Q: What does hybrid DFT (HSE06) give for Ta on Mo's site beside O on S's site in free-standing monolayer 2H-MoS2 (remark: such sites, shapes and spins missed their lab check)?
A: The d(O–Ta) to the nearest neighbour at q = -1 is 2.04 Å and the net Bader charge of O in the -1 charge state is -1.14 e.

Q: What does DFT (r2SCAN) give for monoclinic ZrO2 of space group P21/c doped with Y at a 6.25% cation-site fraction and F at a 3.12% anion-site fraction (fully relaxed, single Zr30Y2O62F2 SQS) (remark: not checked against measurements)?
A: The pseudocubic short-axis length is 5.181 Å, the bpc (apc ≤ bpc ≤ cpc) is 5.228 Å and the long-axis lattice parameter of the pseudocubic cell is 5.358 Å.

Q: What does DFT (LDA) give for GaN (wurtzite), Li content 8.33% and Hf content 16.7% of cation sites (zero stress, one Ga36Hf8Li4N48 special quasirandom structure (SQS), single-domain) (remark: not checked against measurements)?
A: The elastic constant C11 is 286 GPa, the elastic constant C12 is 129 GPa, the elastic constant C13 is 109 GPa, the elastic constant C33 is 254 GPa and the elastic constant C44 is 75 GPa.

Task: estimate the r2SCAN+rVV10 result for La-doped wurtzite Al0.67Sc0.33N with La on 8.33% of cation sites ((0001) film, biaxial strain ε = -2%, one quasi-random cation arrangement in an Al28Sc16La4N48 cell).
Answer: volumetric mass density 3.894 g/cc, effective polar optical phonon frequency in the plane normal to c 547 cm-1 and effective IR-active phonon frequency for E ∥ c 464 cm-1

Task: estimate the r2SCAN+rVV10 result for the reaction MoOF4 → MoOF3* + F* on a-Si3N4 with an areal density of 4.3 per nm² for NH2 and 4.3 per nm² for NH (1.16 nm² of surface per supercell) (remark: this method missed its lab check on barriers; an electron probably moves on adsorption; its edge-sharing tetrahedra may be unusually reactive; one patch of a glass that a learned potential made; the slab has a lower form).
Answer: activation energy from the adsorbed state 1.08 eV

Q: What does rev-vdW-DF2 give for the loss of one H atom from adsorbed CCHCHCHCHCC to the Mo(110) surface, leaving CCHCHCCHCC* and H*?
A: The TS C···H distance (bond cleavage) is 1.61 Å, the imaginary frequency of the transition state (magnitude, rigid slab) is 977 cm-1, the total net Bader charge of the adsorbed species in the TS geometry is -2.77 e and the ZPE correction to the forward barrier is -0.15 eV.

Q: What does transition-state theory on r2SCAN+rVV10 give for TaCl5 adsorbed on a full inhibitor layer of butanethiol (bound by BuSH → C4H9S* + ½ H2; 6.1 per nm²), less one molecule per cell, on clean (111) facet of Cu (1.48 nm² of surface per supercell) (remark: not checked against measurements; with estimated vibrations)?
A: The Arrhenius activation energy for molecular desorption (400 °C) is 0.61 eV, the log10 of the prefactor of molecular desorption in s⁻¹ at 400 °C is 16.7, the log10(k_des/s⁻¹) for molecular desorption at 250 °C is 10.8, the log10(k_des/s⁻¹) for molecular desorption at 400 °C is 12.1 and the log10(k_des/s⁻¹) for molecular desorption at 550 °C is 12.9.

Q: What does r2SCAN+rVV10//rev-vdW-DF2 give for the reaction Al(C2H5)* → Al* + C2H5* on Al-terminated RuAl(100) (remark: this method puts whole depositions too far uphill)?
A: The ΔE_rxn (species adsorbed separately) is -0.06 eV.

Task: estimate the PBEsol on HSE06 geometries result for a Si dangling bond (backed by two Si and one O) (charge +1; 0.9 Å into the Si from the Si/SiO2 interface at the channel's upper face; nearest its centre are Si at 0.0 Å, O at 1.6 Å and Si at 2.3 Å) in a stack of HfO2/SiO2 (La-doped) on Si(001) (remark: atoms' shifts narrowly missed their lab check; one small model of the interface).
Answer: defect-induced O 1s core-level binding-energy shift without final-state effects, for an individual atom 4.1 Å from the defect centre 0.26 eV

Q: What does PBEsol on r2SCAN+rVV10 geometries give for perovskite (SrTiO3)_4 containing 3 substitutional Ba at Sr positions (lowest arrangement found, (001) film clamped to the lattice of LaNiO3, space group P4mm, pseudocubic axes a ≤ b) (remark: not checked against measurements; for one orientation of the dopants)?
A: The average titanium Born charge along a is 6.81 e, the mean titanium dynamical effective charge along the b axis is 6.81 e, the average dynamical effective charge of titanium in the c direction is 4.40 e, the average oxygen Born charge along a is -3.17 e, the mean oxygen dynamical effective charge along the b axis is -3.17 e and the average dynamical effective charge of oxygen in the c direction is -2.43 e.

Task: estimate the RPBE-D3//r2SCAN+rVV10 result for C2F6 adsorbed on α-cristobalite SiO2(101) with 4.9 single silanols per nm² (coverage 0.61 per nm², intact) (remark: the same calculation in r2SCAN+rVV10 missed its lab check).
Answer: ΔE_ads (negative means binding) -0.15 eV

Task: estimate the LDA on r2SCAN+rVV10 geometries result for a free-standing (0001) film of 7 cation layers cut from α (corundum, R-3c) Al2O3 (indexed on a 4.8 × 4.8 × 13.0 Å cell, 2×2 cell, bare) (remark: not checked against measurements).
Answer: surface energy γ (mean of both faces) 2.03 J/m2, energy relative to the bulk α (corundum, R-3c) phase 353.0 meV per cation and absolute vacuum-level difference between the two surfaces 0.01 eV

Task: estimate the B3LYP-D4/C-PCM with 12 explicit outer waters result for Ru(NO3)(H2O)5⁺ (aq) (octahedral, singlet, ligand bound by 1 O; ligand, in any protonation state: nitrate).
Answer: mean ruthenium–ligand oxygen bond length 2.088 Å, d_avg(Ru–OH₂) 2.140 Å, number of hydrogen bonds accepted from the solute by outer-shell water molecules 8 and H-bond count with outer waters (solute as acceptor) 4

Q: What does r2SCAN on r2SCAN+rVV10 geometries give for a Si atom (in Cl3Si; bonded to 3 Cl, and to 2 Ru of the surface) of reacted SiCl4 (split into Cl3Si (on Ru) and Cl (on Ru)) on uncovered (0001) face of ruthenium (θ = 0.99 nm⁻²) (remark: other products may be lower)?
A: The Q_Bader of Si (ground state) is 1.94 e, the final-state Bader charge of Si, including the core-hole charge is 1.17 e and the ΔN_Bader of the adsorbate (core-hole state minus ground state, overestimates charge transfer) is 1.11.

Task: estimate the DFT (LDA) result for AlN (wurtzite), Sr content 4.17% and Sn content 4.17% of cation sites (fully relaxed, single Al44Sr2Sn2N48 SQS) (remark: not checked against measurements).
Answer: a-axis length 3.137 Å and unit-cell dimension along the c axis 5.014 Å

Q: What does r2SCAN+rVV10 on rev-vdW-DF2 geometries give for an ordered monolayer of the carboxylic acid C12H24O3 (R-COOH → RCOO* + H*, R = 11-hydroxyundecyl, H* on a surface anion) on pristine Cu2O(111) (3-molecule cell, 4.84 molecules/nm²) (remark: not checked against measurements; a non-stoichiometric surface may be more stable; not every molecule is bonded to the surface; protons moved, so the layer isn't quite the equation's product; includes a rearrangement of the surface)?
A: The energy of reaction per attached molecule starting from the unfunctionalised substrate and the gas (negative if downhill) is -2.37 eV.

Q: What does r2SCAN+rVV10 give for zinc blende AlN with In on 4.17% of the cation sites (stress-free, one quasi-random Al46In2N48 cell)?
A: The mean net Bader charge of Al is 2.49 e, the mean net Bader charge of In is 1.51 e and the mean net Bader charge of N is -2.45 e.

Q: What does HSE06-D3(BJ)//r2SCAN+rVV10 give for the reaction O-H* + MoO2Cl2 → O-MoO2Cl* + HCl at a full inhibitor layer of aniline (bound by aniline + OH* → C6H6N* + H2O; 3.9 per nm²), less one molecule per cell, on amorphous Ta2O5 with 4.7 OH per nm² (1.27 nm² cell) (remark: not checked against measurements; one patch of a glass that a learned potential made; the slab has a lower form)?
A: The apparent activation energy relative to the separated reactants is -0.07 eV, the activation energy from the adsorbed state is 0.69 eV, the change in transition-state energy on inhibition, inhibited minus uninhibited, most favourable site on each surface is 1.31 eV, the E(adsorbed products) − E(separated reactants) is -0.70 eV and the net reaction energy with reactants and products at infinite separation is -0.40 eV.

Task: estimate the optB88-vdW//rev-vdW-DF2 result for the dissociation of adsorbed CH3NCH into adsorbed CH3N and CH on Si-terminated ZrSi2(021) (lattice parameters c < a < b) (remark: not checked against measurements).
Answer: ΔE_rxn (species adsorbed separately) -1.05 eV

Task: estimate the scalar-relativistic r2SCAN result for a pair of neutral Ge and Xe atoms in vacuum (most stable electronic state found).
Answer: splitting between the two lowest-energy electron configurations found (R = 3 Å) 0.80 eV

Q: What does PBE0-D3(BJ)//ωB97X-D3(BJ) give for the gas-phase dissociative electron attachment e⁻ + ScCl2(OMe) → ScCl2 + OCH3⁻ (remark: not checked against measurements)?
A: The thermodynamic threshold energy at 0 K is 3.60 eV.

Task: estimate the PBEsol + Boltzmann transport result for Si3N4/Ru(0001) interface with hcp Ru and a thin melt-quenched Si3N4 layer (overlayer of 48 atoms/nm², configurational average (n = 2), 101 Å² surface supercell) (remark: the same calculation in r2SCAN missed its lab check; a learned potential made the layer).
Answer: surface diffuseness 1 − p (0 = fully specular) 0.794 and Δρ·d per surface, thick-film limit 5.71 μΩ cm nm

Task: estimate the HSE06-D3(BJ)//r2SCAN+rVV10 result for the reaction Ru(EtCp)* + H2 → RuH* + EtCpH on hydroxylated monoclinic ZrO2(-111), with 4.5 bridging OH per nm², carrying the product of O-H* + Ru(EtCp)2 → O-Ru(EtCp)* + EtCpH (1.33 nm² of surface per supercell) (remark: not checked against measurements; the precursor's own reaction is doubtful).
Answer: E(adsorbed products) − E(separated reactants) -0.20 eV, net reaction energy with reactants and products at infinite separation 2.67 eV and desorption energy of the gaseous by-product 2.87 eV

Q: What does rev-vdW-DF2 give for the reaction CCCC* → CCC* + C* on Ir(111) (remark: this method missed its lab check)?
A: The activation barrier relative to the adsorbed reactant is 1.07 eV.